Crystal, System, Theory, Remark, Result
amorphous InGaZnO4 of low density (4.75 g/cm³), "Zn atom (bonded to 3 O; to 4 O without the defect; 3.05 Å from the defect) at an O vacancy holding one H (charge -1; as H on metal; the missing O was bonded to 1 In and 3 Zn; nearest metals Zn at 1.7 Å, In at 2.0 Å, Zn at 2.3 Å, Zn at 3.1 Å and Zn at 3.2 Å)", r²SCAN, "such values missed their lab check; a learned potential made the glass; it may ionize in a larger cell; metals trap two of the electrons, and in HSE06 such forms are almost never as stable as charge +1", C_Q (e²qQ/h) of ⁶⁷Zn 48.9 MHz; η_Q 0.66
amorphous indium gallium zinc oxide with an atomic ratio of In:Ga:Zn = 1:1:4, "Zn atom (bonded to 6 O at 2.03 to 2.44 Å), quenched sample no. 3, free of defects", r²SCAN, such values missed their lab check; a learned potential made the glass, C_Q (e²qQ/h) of ⁶⁷Zn 14.6 MHz; η_Q 0.73
amorphous In-Zn-O with In:Zn = 1:5, "Zn atom (bonded to 4 O; 2.52 Å from the defect) at interstitial H (charge -1; as a hydroxyl; nearest metals Zn at 2.4 Å, Zn at 2.5 Å, In at 2.6 Å, Zn at 2.7 Å and In at 2.9 Å)", HSE06 on r2SCAN geometries, "such values missed their lab check; a learned potential made the glass; it may ionize in a larger cell; metals trap two of the electrons, and in HSE06 such forms are almost never as stable as charge +1", C_Q (e²qQ/h) of ⁶⁷Zn 23.5 MHz
amorphous In-Zn oxide (In:Zn = 1:3), "Zn atom (bonded to 4 O; 3.45 Å from the defect) at interstitial H (charge -1; as a hydroxyl; nearest metals Zn at 2.4 Å, Zn at 2.4 Å, In at 2.5 Å, In at 2.6 Å and Zn at 3.4 Å)", r²SCAN, "such values missed their lab check; a learned potential made the glass; it may ionize in a larger cell; metals trap two of the electrons, and in HSE06 such forms are almost never as stable as charge +1", C_Q (e²qQ/h) of ⁶⁷Zn 17.6 MHz; η_Q 0.64
amorphous indium gallium zinc oxide with an atomic ratio of In:Ga:Zn = 1:1:2, "Zn atom (bonded to 4 O; 2.65 Å from the defect) at interstitial H (charge -1; as a hydroxyl; nearest metals Zn at 2.5 Å, Zn at 2.5 Å, Zn at 2.6 Å, Ga at 2.7 Å and In at 2.8 Å)", LAK on r2SCAN geometries, "such values missed their lab check; a learned potential made the glass; metals trap two of the electrons, and in HSE06 such forms are almost never as stable as charge +1; includes a lasting rearrangement of the glass; the sign means little, as η is near 1", C_Q (e²qQ/h) of ⁶⁷Zn 8.6 MHz